DFT results

Within r2SCAN, BaMg3In2 (space group C2/m) is found to have a width of hyperbolic range of 0.00 eV and a mean interband ε2 from 800 to 2500 nm of 30.
Within r2SCAN, LaPt3Ge2 (space group P63/mmc) is found to have a colour CIELAB (L*) of 76, a colour CIELAB (a*) of 0.00, a colour CIELAB (b*) of 7 and a colour CIELAB (C*) of 7.
Within r2SCAN, MgZn2MoN4 (space group I-42m) is found to have a field gradient Vzz (N) of -1.70 ×10²¹ V/m², a field gradient's asymmetry (N) of 0.79, a quadrupole coupling size (N) of 0.838 MHz and a highest NQR line (N) of 0.794 MHz.
Within r²SCAN+rVV10, SbSe (space group C2/m) is found to have a bulk modulus of 24 GPa.
Within r2SCAN, BaCuSi2P3 (space group P21/m) is found to have an electron density of states mass of 0.56 m_e, an effective density of conduction states at 300 K of 1e+19 per cm³, a distance to the next conduction band of 0.52 eV, a hole mass of 0.60 m_e, a hole density of states mass of 0.79 m_e and an effective density of valence states at 300 K of 1.8e+19 per cm³.
Within r2SCAN, BaPd3In2 (space group Cmcm) is found to have a quadrupole coupling size (In) of 93.4 MHz and a highest NQR line (In) of 15.4 MHz.
AgGeBO4 (space group I-4) was studied in r2SCAN, where its volume equals 11.9 Å³/atom.
Within HSE06, K2Co(SO4)2·6H2O (space group P21/c) is found to have a calculated band gap of 5.13 eV.
C8H11BO4 (space group P-1) was studied in r²SCAN+rVV10 shifted to the HSE06 gap, where its refractive index at 589 nm (at 36° from b) equals 1.50, its refractive index at 589 nm (at 38° from c) equals 1.81 and its refractive index at 589 nm (at 35° from a) equals 1.93.
La3ScAu2 (space group Ibam) was studied in r2SCAN, where its colour CIELAB (L*) equals 81, its colour CIELAB (a*) equals 0.00, its colour CIELAB (b*) equals 4 and its colour CIELAB (C*) equals 4.
Ba2Tb2Cu2Ti2O11 (space group P4/mmm) was studied in r²SCAN+U, where its electrons per atom (filled shells, Ba 5p) equals 5.9, its band centre from the valence band top (filled shells, Ba 5p) equals -11.22 eV, its electrons per atom (filled shells, Tb 5d) equals 1.2, its band centre from the valence band top (filled shells, Tb 5d) equals -3.28 eV, its electrons per atom (filled shells, Cu 3d) equals 9.2 and its band centre from the valence band top (filled shells, Cu 3d) equals -3.68 eV.
Within r²SCAN + spin-orbit coupling, K2TiTeS2 (space group Cmcm) is found to have a valence spin splitting of 0.00 meV, a valence spin splitting coefficient α of 0.00 eV Å, a conduction spin splitting of 0.00 meV and a conduction spin splitting coefficient α of 0.00 eV Å.
Within r2SCAN, HfPtZn2 (space group Cmcm) is found to have a calculated band gap with spin-orbit coupling of 0.00 eV.
Within r²SCAN+rVV10, C18H12Cl3OP (space group P-1) is found to have a field gradient Vzz (P) of -1.23 ×10²¹ V/m², a field gradient's asymmetry (P) of 0.08, a field gradient Vzz (O) of 8.42 ×10²¹ V/m², a field gradient's asymmetry (O) of 0.04, a quadrupole coupling size (O) of 5.21 MHz and a highest NQR line (O) of 1.56 MHz.
Within r2SCAN, Rh2VSn (space group I4/mmm) is found to have a field gradient Vzz (Sn) of -0.70 ×10²¹ V/m² and a field gradient's asymmetry (Sn) of 0.00.
Within r2SCAN, LaAgOSe (space group P4/nmm) is found to have a bulk over shear modulus of 2.04, a longitudinal sound speed of 4.16 km/s, a transverse sound speed of 2.26 km/s, a mean sound speed of 2.53 km/s, a Debye temperature of 277 K and a minimum lattice thermal conductivity of 0.65 W/(m K).
K2Cd(SeCN)4·2H2O (space group C2/c) was studied in r²SCAN+rVV10, where its field gradient Vzz (O) equals -13.0 ×10²¹ V/m², its field gradient's asymmetry (O) equals 0.90, its quadrupole coupling size (O) equals 8.05 MHz and its highest NQR line (O) equals 2.16 MHz.
K2HgGeSe4 (space group I-42m) was studied in r²SCAN+rVV10, where its distance to the next valence band equals 0.00 eV.
Co2PtSb6 (space group P-31m) was studied in r2SCAN, where its colour CIELAB (L*) equals 82, its colour CIELAB (a*) equals -1, its colour CIELAB (b*) equals -2 and its colour CIELAB (C*) equals 3.
Within HSE06, CsSn (space group P-43n) is found to have a calculated least direct gap of 1.61 eV, a calculated band gap with spin-orbit coupling of 1.59 eV and a calculated least direct gap with spin-orbit coupling of 1.59 eV.
BaSb2O6 (space group P-31m) was studied in r2SCAN, where its gap slope with pressure equals 49.6 meV/GPa, its calculated gap slope with log volume equals -4.36 eV, its calculated least direct gap slope with log volume equals -3.79 eV and its hydrostatic bulk modulus equals 88.0 GPa.
Within r2SCAN, HfNiGa4 (space group Cmcm) is found to have an electrons per atom (filled shells, Hf 5d) of 3.1, a band centre from the Fermi level (filled shells, Hf 5d) of -2.98 eV, an electrons per atom (filled shells, Ni 3d) of 8.9, a band centre from the Fermi level (filled shells, Ni 3d) of -2.82 eV, an electrons per atom (filled shells, Ga 4s) of 1.0 and a band centre from the Fermi level (filled shells, Ga 4s) of -7.29 eV.
Within r2SCAN, Er2Zn17 (space group R-3m) is found to have an elastic constant (C11) of 184 GPa, an elastic constant (C12) of 59.8 GPa, an elastic constant (C13) of 49.2 GPa, an elastic constant (C33) of 194 GPa, an elastic constant (C44) of 61.0 GPa and an elastic constant (C14) of -3.0 GPa.
Within r²SCAN+rVV10, Na3Sr2PaSe6 (space group C2/m) is found to have a hole mass (at 9° from the normal to the bc plane) of 1.3 m_e, a hole mass (along b) of 1.6 m_e and a hole mass (at 9° from c) of 2.2 m_e.
LiAg2Cl4 (space group Imma) was studied in r2SCAN, where its calculated least direct gap equals 0.18 eV.
PdV3O9 (space group C2/c) was studied in HSE06, where its sizes of the largest moments within atomic spheres (Pd) equals 0.59 μB.
Within r2SCAN, MnAl10 (space group Fd-3m) is found to have an elastic constant (C11) of 129 GPa, an elastic constant (C12) of 61.8 GPa and an elastic constant (C44) of 52.1 GPa.
Mg2Rh5B4 (space group Fmmm) was studied in r2SCAN, where its interband ε2 (3 eV) equals 12 and its interband ε2 (5 eV) equals 8.0.
Within r2SCAN, LuPbH (space group P-6m2) is found to have an interband ε2 (3 eV) of 20 and an interband ε2 (5 eV) of 6.2.
Within r2SCAN, Ca3AgSi3 (space group C2/m) is found to have an interband ε2 (3 eV) of 14 and an interband ε2 (5 eV) of 6.5.
Y3PtGa3Si2 (space group P-62m) was studied in r2SCAN, where its electrons per atom (filled shells, Ga 4p) equals 2.2, its band centre from the Fermi level (filled shells, Ga 4p) equals -3.96 eV, its electrons per atom (filled shells, Si 3p) equals 2.9 and its band centre from the Fermi level (filled shells, Si 3p) equals -3.23 eV.
Within r²SCAN+rVV10 shifted to the HSE06 gap, NaYSn2Cl8 (space group P2/m) is found to have an onset of direct absorption at 1 per μm of 4.02 eV, a calculated onset above band gap of 0.07 eV, an onset of direct absorption at 10 per μm of 4.23 eV, a direct absorption at 589 nm of 0.00 per μm and an efficiency of an ideal solar cell 0.5 μm thick by direct absorption of 0.0 %.